Compound, Symmetry, Functional, Result
CsGeF3, R3m, "at 0 K, r2SCAN", largest clamped Pockels coefficient r 2.65 pm/V; largest clamped n³r 10.2 pm/V; clamped n³r over the permittivity along the field in the best direction 0.94 pm/V
silver mercuric iodide, "I4̄, no. 82", "at 0 K, r2SCAN+rVV10", largest clamped Pockels coefficient r 14.39 pm/V; largest clamped n³r 172.8 pm/V; clamped n³r over the permittivity along the field in the best direction 19.44 pm/V
Cs3VO4, Imm2, "at 0 K, r2SCAN+rVV10", largest clamped Pockels coefficient r 1.71 pm/V; clamped n³r in the best direction 9.1 pm/V; largest clamped n³r over the permittivity along the field 0.98 pm/V
LiVMoO₆, "R3, no. 146", "at 0 K, r2SCAN+rVV10", largest clamped Pockels coefficient r 26.66 pm/V; largest clamped n³r 333.4 pm/V; clamped n³r over the permittivity along the field in the best direction 19.76 pm/V
ZnInGaTe₄, "I4̄, no. 82", "at 0 K, r2SCAN+rVV10", largest clamped Pockels coefficient r 5.84 pm/V; largest clamped n³r 151.2 pm/V; clamped n³r over the permittivity along the field in the best direction 13.20 pm/V
KAg₂VO₄, "I4̄2m, no. 121", "at 0 K, r2SCAN", largest clamped Pockels coefficient r 5.97 pm/V; clamped n³r in the best direction 56.5 pm/V; largest clamped n³r over the permittivity along the field 4.20 pm/V
LiBeBN₂, "Pmm2, no. 25", "at 0 K, r2SCAN", largest clamped Pockels coefficient r 4.19 pm/V; largest clamped n³r 35.9 pm/V; clamped n³r over the permittivity along the field in the best direction 5.15 pm/V
Zn₁₀As₂S₁₃, "Cm, no. 8", "at 0 K, r2SCAN+rVV10", largest clamped Pockels coefficient r 13.12 pm/V; clamped n³r in the best direction 225.5 pm/V; largest clamped n³r over the permittivity along the field 21.08 pm/V
Cs2Te3, Cmc21, "at 0 K, r2SCAN+rVV10", largest clamped Pockels coefficient r 59.61 pm/V; largest clamped n³r 1638.6 pm/V; clamped n³r over the permittivity along the field in the best direction 134.71 pm/V
chalcopyrite CdSiAs2, I-42d, "at 0 K, r2SCAN", largest clamped Pockels coefficient r 4.28 pm/V; clamped n³r over the permittivity along the field in the best direction 11.95 pm/V; largest clamped n³r 165.3 pm/V
AgWO3(OH)·H2O, P21, "at 0 K, r2SCAN+rVV10", largest clamped Pockels coefficient r 22.85 pm/V; clamped n³r in the best direction 214.8 pm/V; largest clamped n³r over the permittivity along the field 7.38 pm/V
Na₆Nb₃SbO₄(PO₄)₆, "P1, no. 1", "at 0 K, r2SCAN", largest clamped Pockels coefficient r 18.68 pm/V; clamped n³r in the best direction 116.2 pm/V; largest clamped n³r over the permittivity along the field 6.59 pm/V
LuYBi₂O₆, "R3, no. 146", "at 0 K, r2SCAN+D4", largest clamped Pockels coefficient r 20.50 pm/V; largest clamped n³r 231.3 pm/V; clamped n³r over the permittivity along the field in the best direction 8.08 pm/V
Cs2BrClF2, P4/mmm, "at 0 K, the Pockels tensor", largest clamped Pockels coefficient r 0.00 pm/V; clamped n³r over the permittivity along the field in the best direction 0.00 pm/V; largest clamped n³r 0.00 pm/V
SrVSbO6, P312, "at 0 K, r2SCAN", largest clamped Pockels coefficient r 7.05 pm/V; clamped n³r in the best direction 76.6 pm/V; largest clamped n³r over the permittivity along the field 3.49 pm/V
NaLaNb₄O₁₂, "P2, no. 3", "at 0 K, r2SCAN", largest clamped Pockels coefficient r 36.02 pm/V; clamped n³r in the best direction 411.8 pm/V; largest clamped n³r over the permittivity along the field 8.12 pm/V